Computed values

transition-state theory with Eckart tunneling on ωB97M-V//ωB97X-D3(BJ) gives the gas-phase reaction Mo(N(CH3)2)4 + cyclo[NHSiH2NHSiH2] → Mo(NHSiH2NHSiH2N(CH3)2)(N(CH3)2)3 (second reactant: a molecular model of a silazane ring of two Si; surface modeled: silicon nitride) (remark: not checked against measurements; a structure keeps a stray imaginary mode; part of the path wasn't followed, so the barrier may be higher; one step's saddle wasn't found in DFT; overstated, as the saddle lies below the reactants) a log₁₀[k<sub>∞</sub>(100 °C)/(cm³ molec⁻¹ s⁻¹)] of -15.9, a log₁₀[k<sub>∞</sub>(200 °C)/(cm³ molec⁻¹ s⁻¹)] of -15.9, a log₁₀[k<sub>∞</sub>(300 °C)/(cm³ molec⁻¹ s⁻¹)] of -15.8 and a log₁₀[k<sub>∞</sub>(400 °C)/(cm³ molec⁻¹ s⁻¹)] of -15.7.
transition-state theory with Eckart tunneling on r2SCAN-D4//ωB97X-D3(BJ) gives the gas-phase oxidative-addition pathway from RhH(CO)<sub>3</sub> + N<sub>2</sub>H<sub>4</sub> to RhH(NH<sub>2</sub>)<sub>2</sub>(CO)<sub>3</sub> (remark: the same calculation in ωB97M-V missed its lab check on rates; spin-contaminated; may be far slower at low pressure) a log₁₀[k<sub>∞</sub>(100 °C)/(cm³ molec⁻¹ s⁻¹)] of -38.6, a log₁₀[k<sub>∞</sub>(200 °C)/(cm³ molec⁻¹ s⁻¹)] of -33.1, a log₁₀[k<sub>∞</sub>(300 °C)/(cm³ molec⁻¹ s⁻¹)] of -29.5 and a log₁₀[k<sub>∞</sub>(400 °C)/(cm³ molec⁻¹ s⁻¹)] of -27.0.
transition-state theory with Eckart tunneling on CCSD(T)//ωB97X-D3(BJ) gives the gas-phase reaction In(CH<sub>3</sub>)<sub>3</sub> + H<sub>2</sub>O<sub>2</sub> → In(CH<sub>3</sub>)<sub>2</sub>(OOH) + CH<sub>4</sub> (remark: the same calculation in ωB97M-V missed its lab check on rates; its basis overbinds saddles with such heavy atoms, so the barrier is probably too low) a log₁₀[k<sub>∞</sub>(100 °C)/(cm³ molec⁻¹ s⁻¹)] of -17.8, a log₁₀[k<sub>∞</sub>(200 °C)/(cm³ molec⁻¹ s⁻¹)] of -17.1, a log₁₀[k<sub>∞</sub>(300 °C)/(cm³ molec⁻¹ s⁻¹)] of -16.5 and a log₁₀[k<sub>∞</sub>(400 °C)/(cm³ molec⁻¹ s⁻¹)] of -16.1.
transition-state theory with Eckart tunneling on ωB97M-V//ωB97X-D3(BJ) gives the gas-phase protolysis Ti(N(CH3)2)4 + (CH3)3CNH2 → Ti((CH3)3CNH)(N(CH3)2)3 + HN(CH3)2 (remark: this method missed its lab check on rates) a log₁₀[k<sub>∞</sub>(100 °C)/(cm³ molec⁻¹ s⁻¹)] of -23.4, a log₁₀[k<sub>∞</sub>(200 °C)/(cm³ molec⁻¹ s⁻¹)] of -21.9, a log₁₀[k<sub>∞</sub>(300 °C)/(cm³ molec⁻¹ s⁻¹)] of -20.9 and a log₁₀[k<sub>∞</sub>(400 °C)/(cm³ molec⁻¹ s⁻¹)] of -20.2.
transition-state theory with Eckart tunneling on ωB97M-V//ωB97X-D3(BJ) gives the gas-phase reaction Pt(CH<sub>2</sub>CHCH<sub>2</sub>)<sub>2</sub> + HBr → Pt(CH<sub>2</sub>CHCH<sub>2</sub>)Br + CH<sub>3</sub>CHCH<sub>2</sub> (remark: this method missed its lab check on rates) a log₁₀[k<sub>∞</sub>(100 °C)/(cm³ molec⁻¹ s⁻¹)] of -21.1, a log₁₀[k<sub>∞</sub>(200 °C)/(cm³ molec⁻¹ s⁻¹)] of -19.4, a log₁₀[k<sub>∞</sub>(300 °C)/(cm³ molec⁻¹ s⁻¹)] of -18.3 and a log₁₀[k<sub>∞</sub>(400 °C)/(cm³ molec⁻¹ s⁻¹)] of -17.5.
transition-state theory with Eckart tunneling on PW6B95-D3(BJ)//ωB97X-D3(BJ) gives the gas-phase reaction HfI<sub>4</sub> + PH<sub>3</sub> → Hf(PH<sub>2</sub>)I<sub>3</sub> + HI (remark: the same calculation in ωB97M-V missed its lab check on rates) a log₁₀[k<sub>∞</sub>(100 °C)/(cm³ molec⁻¹ s⁻¹)] of -31.4, a log₁₀[k<sub>∞</sub>(200 °C)/(cm³ molec⁻¹ s⁻¹)] of -27.4, a log₁₀[k<sub>∞</sub>(300 °C)/(cm³ molec⁻¹ s⁻¹)] of -24.7 and a log₁₀[k<sub>∞</sub>(400 °C)/(cm³ molec⁻¹ s⁻¹)] of -22.8.
transition-state theory with Eckart tunneling on PW6B95-D3(BJ)//ωB97X-D3(BJ) predicts that the gas-phase abstraction Rh(MeCp)(chd) + Cl → Rh(cyclo[CH2CHCHCHCHCH])(MeCp) + HCl (chd: 1,3-cyclohexadiene) (remark: not checked against measurements; in ωB97M-V at 300 °C it's limited by collisions, so only an upper bound; overstated, as the saddle lies below the reactants) has a log₁₀[k<sub>∞</sub>(100 °C)/(cm³ molec⁻¹ s⁻¹)] of -9.4, a log₁₀[k<sub>∞</sub>(200 °C)/(cm³ molec⁻¹ s⁻¹)] of -9.4, a log₁₀[k<sub>∞</sub>(300 °C)/(cm³ molec⁻¹ s⁻¹)] of -9.3 and a log₁₀[k<sub>∞</sub>(400 °C)/(cm³ molec⁻¹ s⁻¹)] of -9.3.
transition-state theory with Eckart tunneling on ωB97M-V//ωB97X-D3(BJ) predicts that the gas-phase reaction RuOF4 + HBr → RuOBrF3 + HF (remark: this method missed its lab check on rates; part of the path wasn't followed, so the barrier may be higher) has a log₁₀[k<sub>∞</sub>(100 °C)/(cm³ molec⁻¹ s⁻¹)] of -19.5, a log₁₀[k<sub>∞</sub>(200 °C)/(cm³ molec⁻¹ s⁻¹)] of -18.1, a log₁₀[k<sub>∞</sub>(300 °C)/(cm³ molec⁻¹ s⁻¹)] of -17.2 and a log₁₀[k<sub>∞</sub>(400 °C)/(cm³ molec⁻¹ s⁻¹)] of -16.5.
transition-state theory with Eckart tunneling on ωB97M-V//ωB97X-D3(BJ) predicts that the gas-phase oxidative-addition pathway from Ru(CH<sub>2</sub>CHCH<sub>2</sub>)<sub>2</sub> + H<sub>2</sub>O to RuH(CH<sub>2</sub>CHCH<sub>2</sub>)<sub>2</sub>(OH) (remark: this method missed its lab check on rates; may be far slower at low pressure) has a log₁₀[k<sub>∞</sub>(100 °C)/(cm³ molec⁻¹ s⁻¹)] of -19.3, a log₁₀[k<sub>∞</sub>(200 °C)/(cm³ molec⁻¹ s⁻¹)] of -18.1, a log₁₀[k<sub>∞</sub>(300 °C)/(cm³ molec⁻¹ s⁻¹)] of -17.3 and a log₁₀[k<sub>∞</sub>(400 °C)/(cm³ molec⁻¹ s⁻¹)] of -16.7.
transition-state theory with Eckart tunneling on r2SCAN-D4//ωB97X-D3(BJ) gives the vapor-phase ligand metathesis of HfH<sub>3</sub>(CH<sub>3</sub>O) with AlH<sub>3</sub> giving HfH<sub>4</sub> and AlH<sub>2</sub>(CH<sub>3</sub>O) (remark: not checked against measurements; in ωB97M-V at 300 °C it's limited by the products' separation, so only an upper bound; overstated, as the saddle lies below the reactants; the pair may be trapped as a complex) a log₁₀[k<sub>∞</sub>(100 °C)/(cm³ molec⁻¹ s⁻¹)] of -21.8, a log₁₀[k<sub>∞</sub>(200 °C)/(cm³ molec⁻¹ s⁻¹)] of -19.1, a log₁₀[k<sub>∞</sub>(300 °C)/(cm³ molec⁻¹ s⁻¹)] of -17.3 and a log₁₀[k<sub>∞</sub>(400 °C)/(cm³ molec⁻¹ s⁻¹)] of -16.1.
transition-state theory with Eckart tunneling on ωB97M-V//ωB97X-D3(BJ) predicts that the gas-phase ligand exchange Sb(N(CH3)2)3 + Zn(C2H5)2 → Sb(N(CH3)2)2(C2H5) + Zn(N(CH3)2)(C2H5) (remark: not checked against measurements) has a log₁₀[k<sub>∞</sub>(100 °C)/(cm³ molec⁻¹ s⁻¹)] of -23.8, a log₁₀[k<sub>∞</sub>(200 °C)/(cm³ molec⁻¹ s⁻¹)] of -22.3, a log₁₀[k<sub>∞</sub>(300 °C)/(cm³ molec⁻¹ s⁻¹)] of -21.3 and a log₁₀[k<sub>∞</sub>(400 °C)/(cm³ molec⁻¹ s⁻¹)] of -20.6.
transition-state theory with Eckart tunneling on PBE0-D3(BJ)//ωB97X-D3(BJ) gives the gas-phase protolysis WH2Cp2 + CH3C(O)OH → WH2(CH3C(O)O)Cp + CpH (remark: the same calculation in ωB97M-V missed its lab check on rates) a log₁₀[k<sub>∞</sub>(100 °C)/(cm³ molec⁻¹ s⁻¹)] of -34.8, a log₁₀[k<sub>∞</sub>(200 °C)/(cm³ molec⁻¹ s⁻¹)] of -30.6, a log₁₀[k<sub>∞</sub>(300 °C)/(cm³ molec⁻¹ s⁻¹)] of -27.9 and a log₁₀[k<sub>∞</sub>(400 °C)/(cm³ molec⁻¹ s⁻¹)] of -25.9.
transition-state theory with Eckart tunneling on PBE0-D3(BJ)//ωB97X-D3(BJ) gives the gas-phase protolysis TaH2Cp2I + HI → TaHCp2I2 + H2 (remark: the same calculation in ωB97M-V missed its lab check on rates) a log₁₀[k<sub>∞</sub>(100 °C)/(cm³ molec⁻¹ s⁻¹)] of -17.0, a log₁₀[k<sub>∞</sub>(200 °C)/(cm³ molec⁻¹ s⁻¹)] of -16.1, a log₁₀[k<sub>∞</sub>(300 °C)/(cm³ molec⁻¹ s⁻¹)] of -15.5 and a log₁₀[k<sub>∞</sub>(400 °C)/(cm³ molec⁻¹ s⁻¹)] of -15.1.
transition-state theory with Eckart tunneling on PBE0-D3(BJ)//ωB97X-D3(BJ) predicts that the gas-phase reaction WHCl<sub>5</sub> + H<sub>2</sub> → WH<sub>2</sub>Cl<sub>4</sub> + HCl (remark: the same calculation in ωB97M-V missed its lab check on rates; a lower saddle may exist) has a log₁₀[k<sub>∞</sub>(100 °C)/(cm³ molec⁻¹ s⁻¹)] of -23.3, a log₁₀[k<sub>∞</sub>(200 °C)/(cm³ molec⁻¹ s⁻¹)] of -20.9, a log₁₀[k<sub>∞</sub>(300 °C)/(cm³ molec⁻¹ s⁻¹)] of -19.4 and a log₁₀[k<sub>∞</sub>(400 °C)/(cm³ molec⁻¹ s⁻¹)] of -18.3.
transition-state theory with Eckart tunneling on ωB97M-V//ωB97X-D3(BJ) gives the gas-phase reaction TaCl<sub>5</sub> + HBr → TaBrCl<sub>4</sub> + HCl (remark: this method missed its lab check on rates) a log₁₀[k<sub>∞</sub>(100 °C)/(cm³ molec⁻¹ s⁻¹)] of -16.3, a log₁₀[k<sub>∞</sub>(200 °C)/(cm³ molec⁻¹ s⁻¹)] of -15.6, a log₁₀[k<sub>∞</sub>(300 °C)/(cm³ molec⁻¹ s⁻¹)] of -15.2 and a log₁₀[k<sub>∞</sub>(400 °C)/(cm³ molec⁻¹ s⁻¹)] of -14.8.
transition-state theory with Eckart tunneling on r2SCAN-D4//ωB97X-D3(BJ) gives the gas-phase ligand-exchange reaction VCl4 + Si2H6 → VHCl3 + SiH3SiH2Cl (remark: not checked against measurements) a log₁₀[k<sub>∞</sub>(100 °C)/(cm³ molec⁻¹ s⁻¹)] of -28.3, a log₁₀[k<sub>∞</sub>(200 °C)/(cm³ molec⁻¹ s⁻¹)] of -25.2, a log₁₀[k<sub>∞</sub>(300 °C)/(cm³ molec⁻¹ s⁻¹)] of -23.2 and a log₁₀[k<sub>∞</sub>(400 °C)/(cm³ molec⁻¹ s⁻¹)] of -21.8.
transition-state theory with Eckart tunneling on PBE0-D3(BJ)//ωB97X-D3(BJ) predicts that the protonolysis reaction MoF5 + (CH3)2NNH2 → Mo(CH3N(CH3)NH)F4 + HF in the gas phase (remark: the same calculation in ωB97M-V missed its lab check on rates; overstated, as the saddle lies below the reactants) has a log₁₀[k<sub>∞</sub>(100 °C)/(cm³ molec⁻¹ s⁻¹)] of -9.5, a log₁₀[k<sub>∞</sub>(200 °C)/(cm³ molec⁻¹ s⁻¹)] of -9.6, a log₁₀[k<sub>∞</sub>(300 °C)/(cm³ molec⁻¹ s⁻¹)] of -10.2 and a log₁₀[k<sub>∞</sub>(400 °C)/(cm³ molec⁻¹ s⁻¹)] of -11.0.
transition-state theory with Eckart tunneling on r2SCAN-D4//ωB97X-D3(BJ) predicts that the vapor-phase ligand metathesis of SnH(CH<sub>3</sub>)<sub>3</sub> with SiH<sub>4</sub> giving SnH<sub>2</sub>(CH<sub>3</sub>)<sub>2</sub> and SiH<sub>3</sub>CH<sub>3</sub> (remark: not checked against measurements) has a log₁₀[k<sub>∞</sub>(100 °C)/(cm³ molec⁻¹ s⁻¹)] of -47.9, a log₁₀[k<sub>∞</sub>(200 °C)/(cm³ molec⁻¹ s⁻¹)] of -40.5, a log₁₀[k<sub>∞</sub>(300 °C)/(cm³ molec⁻¹ s⁻¹)] of -35.7 and a log₁₀[k<sub>∞</sub>(400 °C)/(cm³ molec⁻¹ s⁻¹)] of -32.3.
transition-state theory with Eckart tunneling on ωB97M-V//ωB97X-D3(BJ) predicts that the formation of CrO(BCl<sub>2</sub>O)Cl<sub>3</sub> from CrO<sub>2</sub>Cl<sub>2</sub> and BCl<sub>3</sub> via gas-phase addition (remark: not checked against measurements; part of the path wasn't followed, so the barrier may be higher; may be far slower at low pressure) has a log₁₀[k<sub>∞</sub>(100 °C)/(cm³ molec⁻¹ s⁻¹)] of -25.0, a log₁₀[k<sub>∞</sub>(200 °C)/(cm³ molec⁻¹ s⁻¹)] of -22.9, a log₁₀[k<sub>∞</sub>(300 °C)/(cm³ molec⁻¹ s⁻¹)] of -21.6 and a log₁₀[k<sub>∞</sub>(400 °C)/(cm³ molec⁻¹ s⁻¹)] of -20.6.
transition-state theory with Eckart tunneling on r2SCAN-D4//ωB97X-D3(BJ) predicts that the gas-phase addition W((CH3)3CN)2(N(CH3)2)2 + SiH2Cl2 → W(SiH2ClNC(CH3)3)((CH3)3CN)(N(CH3)2)2Cl (remark: not checked against measurements; may be far slower at low pressure) has a log₁₀[k<sub>∞</sub>(100 °C)/(cm³ molec⁻¹ s⁻¹)] of -21.6, a log₁₀[k<sub>∞</sub>(200 °C)/(cm³ molec⁻¹ s⁻¹)] of -20.6, a log₁₀[k<sub>∞</sub>(300 °C)/(cm³ molec⁻¹ s⁻¹)] of -19.9 and a log₁₀[k<sub>∞</sub>(400 °C)/(cm³ molec⁻¹ s⁻¹)] of -19.4.
transition-state theory with Eckart tunneling on ωB97M-V//ωB97X-D3(BJ) gives the gas-phase oxidative addition of SiH2Cl2 to IrCl3 to form Ir(SiH2Cl)Cl4 (remark: this method missed its lab check on rates; overstated, as the saddle lies below the reactants; may be far slower at low pressure; strong spin-orbit coupling is left out) a log₁₀[k<sub>∞</sub>(100 °C)/(cm³ molec⁻¹ s⁻¹)] of -15.5, a log₁₀[k<sub>∞</sub>(200 °C)/(cm³ molec⁻¹ s⁻¹)] of -15.4, a log₁₀[k<sub>∞</sub>(300 °C)/(cm³ molec⁻¹ s⁻¹)] of -15.4 and a log₁₀[k<sub>∞</sub>(400 °C)/(cm³ molec⁻¹ s⁻¹)] of -15.3.
transition-state theory with Eckart tunneling on r2SCAN-D4//ωB97X-D3(BJ) predicts that the vapor-phase ligand metathesis of SnH<sub>3</sub>Cl with AlH<sub>3</sub> giving SnH<sub>4</sub> and AlH<sub>2</sub>Cl (remark: not checked against measurements; overstated, as the saddle lies below the reactants) has a log₁₀[k<sub>∞</sub>(100 °C)/(cm³ molec⁻¹ s⁻¹)] of -9.4, a log₁₀[k<sub>∞</sub>(200 °C)/(cm³ molec⁻¹ s⁻¹)] of -9.3, a log₁₀[k<sub>∞</sub>(300 °C)/(cm³ molec⁻¹ s⁻¹)] of -9.3 and a log₁₀[k<sub>∞</sub>(400 °C)/(cm³ molec⁻¹ s⁻¹)] of -9.4.
transition-state theory with Eckart tunneling on ωB97M-V//ωB97X-D3(BJ) gives the vapor-phase ligand metathesis of ZrH<sub>2</sub>Cl<sub>2</sub> with SiH<sub>4</sub> giving ZrH<sub>3</sub>Cl and SiH<sub>3</sub>Cl (remark: not checked against measurements) a log₁₀[k<sub>∞</sub>(100 °C)/(cm³ molec⁻¹ s⁻¹)] of -28.4, a log₁₀[k<sub>∞</sub>(200 °C)/(cm³ molec⁻¹ s⁻¹)] of -25.2, a log₁₀[k<sub>∞</sub>(300 °C)/(cm³ molec⁻¹ s⁻¹)] of -23.2 and a log₁₀[k<sub>∞</sub>(400 °C)/(cm³ molec⁻¹ s⁻¹)] of -21.7.
transition-state theory with Eckart tunneling on PBE0-D3(BJ)//ωB97X-D3(BJ) predicts that the gas-phase oxygen transfer Ru(CH3)Cp(CO) + N2O → RuO(CH3)Cp(CO) + N2 (remark: the same calculation in ωB97M-V missed its lab check on rates; spin-contaminated; needs a change of spin, so may be far slower; a far lower saddle may exist) has a log10 of the high-pressure-limit rate constant (cm³ molecule⁻¹ s⁻¹) for the singlet pathway at 100 °C of -20.7, a log10 of the high-pressure-limit rate constant (cm³ molecule⁻¹ s⁻¹) for the singlet pathway at 200 °C of -19.3, a log10 of the high-pressure-limit rate constant (cm³ molecule⁻¹ s⁻¹) for the singlet pathway at 300 °C of -18.3 and a log10 of the high-pressure-limit rate constant (cm³ molecule⁻¹ s⁻¹) for the singlet pathway at 400 °C of -17.6.
transition-state theory with Eckart tunneling on CCSD(T)//ωB97X-D3(BJ) gives the gas-phase reaction SiH(CH<sub>3</sub>)<sub>3</sub> + CH<sub>3</sub>CH<sub>2</sub>OH → Si(CH<sub>3</sub>)<sub>3</sub>(OCH<sub>2</sub>CH<sub>3</sub>) + H<sub>2</sub> (remark: the same calculation in ωB97M-V missed its lab check on rates) a log₁₀[k<sub>∞</sub>(100 °C)/(cm³ molec⁻¹ s⁻¹)] of -34.8, a log₁₀[k<sub>∞</sub>(200 °C)/(cm³ molec⁻¹ s⁻¹)] of -30.6, a log₁₀[k<sub>∞</sub>(300 °C)/(cm³ molec⁻¹ s⁻¹)] of -27.8 and a log₁₀[k<sub>∞</sub>(400 °C)/(cm³ molec⁻¹ s⁻¹)] of -25.8.
transition-state theory with Eckart tunneling on PBE0-D3(BJ)//ωB97X-D3(BJ) gives the gas-phase oxidative addition Pt(CH3)2(CO) + CH3CH2I → Pt(C2H5)(CH3)2I(CO) (remark: the same calculation in ωB97M-V missed its lab check on rates; may be far slower at low pressure; backside and radical paths weren't searched) a log₁₀[k<sub>∞</sub>(100 °C)/(cm³ molec⁻¹ s⁻¹)] of -19.9, a log₁₀[k<sub>∞</sub>(200 °C)/(cm³ molec⁻¹ s⁻¹)] of -19.0, a log₁₀[k<sub>∞</sub>(300 °C)/(cm³ molec⁻¹ s⁻¹)] of -18.3 and a log₁₀[k<sub>∞</sub>(400 °C)/(cm³ molec⁻¹ s⁻¹)] of -17.9.
transition-state theory with Eckart tunneling on r2SCAN-D4//ωB97X-D3(BJ) gives the gas-phase oxidative addition Rh(hfac)(CO)2 + N2H4 → Rh(hfac)(NH2)2(CO)2 (hfac: hexafluoroacetylacetonate) (remark: the same calculation in ωB97M-V missed its lab check on rates; spin-contaminated; may be far slower at low pressure) a log₁₀[k<sub>∞</sub>(100 °C)/(cm³ molec⁻¹ s⁻¹)] of -34.9, a log₁₀[k<sub>∞</sub>(200 °C)/(cm³ molec⁻¹ s⁻¹)] of -30.5, a log₁₀[k<sub>∞</sub>(300 °C)/(cm³ molec⁻¹ s⁻¹)] of -27.6 and a log₁₀[k<sub>∞</sub>(400 °C)/(cm³ molec⁻¹ s⁻¹)] of -25.6.
transition-state theory with Eckart tunneling on PW6B95-D3(BJ)//ωB97X-D3(BJ) predicts that the gas-phase reaction Mo(N(CH3)2)4 + cyclo[OSiH2OSiH2] → Mo(OSiH2OSiH2N(CH3)2)(N(CH3)2)3 (second reactant: a molecular model of a siloxane ring of two Si; surface modeled: silica) (remark: not checked against measurements; part of the path wasn't followed, so the barrier may be higher; overstated, as the saddle lies below the reactants) has a log₁₀[k<sub>∞</sub>(100 °C)/(cm³ molec⁻¹ s⁻¹)] of -9.6, a log₁₀[k<sub>∞</sub>(200 °C)/(cm³ molec⁻¹ s⁻¹)] of -9.6, a log₁₀[k<sub>∞</sub>(300 °C)/(cm³ molec⁻¹ s⁻¹)] of -10.0 and a log₁₀[k<sub>∞</sub>(400 °C)/(cm³ molec⁻¹ s⁻¹)] of -10.7.
transition-state theory with Eckart tunneling on r2SCAN-D4//ωB97X-D3(BJ) gives the bimolecular gas-phase abstraction step SiCl<sub>3</sub> + GaF<sub>3</sub> → SiCl<sub>3</sub>F + GaF<sub>2</sub> (remark: overstated, as the saddle lies below the reactants) a log₁₀[k<sub>∞</sub>(100 °C)/(cm³ molec⁻¹ s⁻¹)] of -9.9, a log₁₀[k<sub>∞</sub>(200 °C)/(cm³ molec⁻¹ s⁻¹)] of -10.7, a log₁₀[k<sub>∞</sub>(300 °C)/(cm³ molec⁻¹ s⁻¹)] of -11.3 and a log₁₀[k<sub>∞</sub>(400 °C)/(cm³ molec⁻¹ s⁻¹)] of -11.8.
transition-state theory with Eckart tunneling on PW6B95-D3(BJ)//ωB97X-D3(BJ) predicts that the gas-phase oxidative addition of N2H4 to IrCl3 to form Ir(NH2)2Cl3 (remark: the same calculation in ωB97M-V missed its lab check on rates; needs a change of spin, so may be far slower; overstated, as the saddle lies below the reactants; may be far slower at low pressure; strong spin-orbit coupling is left out) has a decadic logarithm of the infinite-pressure rate coefficient in cm³ s⁻¹ molecule⁻¹ for the triplet route at 100 °C of -10.7, a decadic logarithm of the infinite-pressure rate coefficient in cm³ s⁻¹ molecule⁻¹ for the triplet route at 200 °C of -11.6, a decadic logarithm of the infinite-pressure rate coefficient in cm³ s⁻¹ molecule⁻¹ for the triplet route at 300 °C of -12.1 and a decadic logarithm of the infinite-pressure rate coefficient in cm³ s⁻¹ molecule⁻¹ for the triplet route at 400 °C of -12.4.
transition-state theory with Eckart tunneling on r2SCAN-D4//ωB97X-D3(BJ) predicts that the formation of Si(CH<sub>2</sub>)(CH<sub>3</sub>)<sub>3</sub> and H<sub>2</sub> from Si(CH<sub>3</sub>)<sub>4</sub> and a free H atom via gas-phase abstraction has a log₁₀[k<sub>∞</sub>(100 °C)/(cm³ molec⁻¹ s⁻¹)] of -11.0, a log₁₀[k<sub>∞</sub>(200 °C)/(cm³ molec⁻¹ s⁻¹)] of -10.7, a log₁₀[k<sub>∞</sub>(300 °C)/(cm³ molec⁻¹ s⁻¹)] of -10.6 and a log₁₀[k<sub>∞</sub>(400 °C)/(cm³ molec⁻¹ s⁻¹)] of -10.4.
transition-state theory with Eckart tunneling on r2SCAN-D4//ωB97X-D3(BJ) gives the gas-phase silylation MoO2(acac)2 + SiHCl3 → MoO2(SiCl3)(acac) + Hacac (Hacac: acetylacetone (enol), acac: acetylacetonate) (remark: not checked against measurements; a far lower saddle may exist; another path may be far faster) a log₁₀[k<sub>∞</sub>(100 °C)/(cm³ molec⁻¹ s⁻¹)] of -40.3, a log₁₀[k<sub>∞</sub>(200 °C)/(cm³ molec⁻¹ s⁻¹)] of -35.2, a log₁₀[k<sub>∞</sub>(300 °C)/(cm³ molec⁻¹ s⁻¹)] of -31.8 and a log₁₀[k<sub>∞</sub>(400 °C)/(cm³ molec⁻¹ s⁻¹)] of -29.4.